First-principles data

Crystal  Symmetry  Theory  Second-order elastic constant C44 [GPa]  Poisson's ratio νH in the Hill approximation  Longitudinal sound velocity vl (polycrystalline) [km s⁻¹]  Speed of sound (shear waves, polycrystal) [km s⁻¹]  Debye characteristic temperature from elastic data [K]
In4GaAs4Bi  R3m  PET-OMAD-S (machine-learned potential)  20.56  0.296  3.691  1.986  215.2
Li2MgSe4Si  I-42m  PET-OMAD-S (machine-learned potential)  15.89  0.325  4.057  2.065  242.1